Computed values

Task: estimate the rev-vdW-DF2//r2SCAN+rVV10 result for the reaction HF(g) → HF(surface, split or whole) on diamond(100)-(2×1):H (one H on each dimer atom) with 3.0 HF/nm² adsorbed (1.01 nm² surface cell) (remark: r2SCAN+rVV10 missed its lab check on metals; a rebuilt layer, which a real surface needn't reach).
Answer: mean energy of reaction for building up this coverage from zero 0.11 eV and incremental reaction energy, averaged from 2.0 per nm² up to this coverage -0.44 eV

Task: estimate the LAK on r2SCAN geometries result for an O atom (bonded to 2 In and 1 Ga; 2.68 Å from the defect) at interstitial H (charge -1; as H on metal; nearest metals Ga at 1.6 Å, Zn at 1.8 Å, In at 2.5 Å, Zn at 2.7 Å and Ga at 3.1 Å) in In-Ga-Zn oxide (amorphous, 4:1:1 metal atomic ratio) (remark: such values missed their lab check; a learned potential made the glass; usually not the lowest form at this charge; includes a lasting rearrangement of the glass).
Answer: nuclear quadrupole coupling constant C_Q of ¹⁷O 5.27 MHz

Task: estimate the PBEsol + dilute-defect thermodynamics result for Al6Re [Cmcm] (0.2 at.% excess Al) (remark: the same calculation in r2SCAN missed its lab check on diffusion in compounds; a lower path may exist).
Answer: Q_eff for Re interstitial-mediated diffusion, ∥ b, 300 °C (E_f + Em) 5.12 eV

Q: What does ωB97M-V//ωB97X-D3(BJ) give for the reactant complex of the gas-phase protolysis PtF6 + PH3 → Pt(PH2)F5 + HF (triplet) (remark: not checked against measurements; strong spin-orbit coupling is left out)?
A: The enthalpy change from the free reactants at 298 K is -197.1 kJ/mol.

Q: What does r2SCAN+rVV10 give for the reaction As-As + H2 → As-H + H-As of one molecule with one As-As bond in amorphous As2Se3 (at one 2.51 Å bond picked for a low transition state and as typical, with the attacked As bonded to 1 Se and 2 As, and the leaving As to 2 Se and 1 As at angles of 89° and 107° to the bond) (remark: barely checked against measurements; a learned potential made the glass; other bonds change too; probably about 0.2 eV too low, to judge by coupled cluster on molecules)?
A: The transition state energy ETS (referenced to the free gas and pristine glass) is 1.96 eV and the Ea (from the molecule's lowest state next to the bond) is 1.87 eV.

Task: estimate the r²SCAN result for Ge_2O≡Ge dangling bond near the Ge(001)/GeO2 interface (0.9 Å into the Ge from interface 1, total charge 0, reaction: Ge• + HF → Ge-F + H) (remark: one path at one site in one model; an end point may not be fully relaxed; the path dips below its start; the path dips below its end; not checked against measurements).
Answer: reaction energy 1.42 eV

Q: What does DD-PBE0 on HSE06 geometries give for a defect pair of a silicon dopant on a gallium site and a vacancy on the phosphorus sublattice in zinc-blende gallium(III) phosphide (charge -1, spin 1/2, about C1 symmetry, nucleus: Si with 3 P at 2.32 to 2.36 Å, part of the defect, 3.49 Å from the atom with the most spin) (remark: a lower, rearranged state exists; the isotropic part lacks core polarization)?
A: The isotropic ²⁹Si hyperfine parameter A_iso is -106 MHz and the A_dip(²⁹Si) (A∥ = A_iso + 2A_dip) is -4.20 MHz.

Task: estimate the PBEsol ΔSCF on r2SCAN+rVV10 geometries result for a C atom (bonded to 2 H and 2 C) of intact adsorbed (3-aminopropyl)triethoxysilane on adsorbate-free Cu (111) facet (0.67 nm⁻² coverage) (remark: its lab check passed, but had no case like this).
Answer: EB(C 1s) (EF = 0, calibrated to one experimental line) 284.86 eV

Task: estimate the HSE result for a scandium dopant on a carbon site in silicon carbodiimide nitride (Si2CN4) [Aea2, #41] (remark: less sure for a partly filled d or f shell; a charge may not be stable; the host's gap may be too narrow; not checked against measurements).
Answer: (2+/+) level relative to the valence band maximum 1.63 eV, (2+/+) level's depth below the conduction band minimum 4.15 eV, (+/0) level relative to the valence band maximum 1.79 eV and donor ionization energy (+/0) 3.99 eV

Task: estimate the PBEsol + harmonic transition-state theory on rescaled r2SCAN geometries and vibrations result for migration of the helium interstitial in zirconium disilicide (ZrSi2) [Cmcm, #63] (slowest axis ∥ [010]) (remark: not checked against measurements; most of the impurity would be trapped at vacancies, so a measured diffusivity would be lower; reaching this path from the most stable site may cost more).
Answer: log10 diffusivity (m²/s, T = 100 °C) -31.8, log10 diffusivity (m²/s, T = 400 °C) -20.0, log10 diffusivity (m²/s, T = 800 °C) -14.6, diffusion activation energy Q (from the slope of the Arrhenius plot at 400 °C) 1.95 eV and log10 of the diffusion pre-exponential factor D0 (m²/s) at 400 °C -5.4

Task: estimate the HSE result for a C atom (bonded to 4 Si at 1.86 to 1.89 Å; 2.2 Å from the defect's centre; 6.8 Å into the 4H-SiC from the interface) at interstitial H (charge -1; 6.8 Å into the 4H-SiC from the interface) in a stack of N-incorporated SiO2 on 4H-SiC(11-20) (remark: one small model of the interface).
Answer: IAO partial charge on C in the ground state -1.08 e

Task: estimate the r²SCAN result for Sr on La's site next to Zr on La's site in hexagonal La2O3 [P-3m1] (charge 0).
Answer: QTAIM charge of a single O atom 1.3 Å away from the defect centre -1.36 e, QTAIM charge of a single O atom 1.7 Å away from the defect centre -1.37 e, O Bader charge (mean of 2 atoms, 2.9 Å from defect centre) -1.36 e, O Bader charge (mean of 2 atoms, 3.1 Å from defect centre) -1.39 e, QTAIM charge of a single La atom 3.2 Å away from the defect centre 2.09 e and O Bader charge (mean of 2 atoms, 3.5 Å from defect centre) -1.45 e